| formula | space group | case | method | remark | result |
|---|---|---|---|---|---|
| α-quartz silicon dioxide | P3$_2$21 | N-on-O substitution next to a Sn-on-Si substitution, charge 0, spin 1/2, about C1 symmetry, nucleus: O with 2 Si at 1.60 Å, 2.64 Å from the atom with the most spin | r2SCAN on HSE06 geometries | in a test radical the isotropic part was over 25% off the all-electron value | isotropic ¹⁷O hyperfine coupling a -4.08 MHz; axial ¹⁷O hyperfine coupling b (A∥ = a + 2b) -1.75 MHz |
| monoclinic hafnia | P2$_1$/c | C-on-O substitution next to a Si-on-Hf substitution, charge +1, spin 1/2, on the O site with 4 Hf at a mean 2.20 Å, about C1 symmetry, nucleus: O with 3 Hf at 2.06 to 2.14 Å, 2.7 Å from the atom with the most spin | DD-PBE0 on HSE06 geometries | this charge is never the stable one | isotropic ¹⁷O hyperfine coupling a -16.4 MHz; axial ¹⁷O hyperfine coupling b (A∥ = a + 2b) -3.91 MHz; quadrupole coupling eQVzz/h of ¹⁷O -1.05 MHz; net spin on the atom (in its Voronoi cell) 0.026 electrons |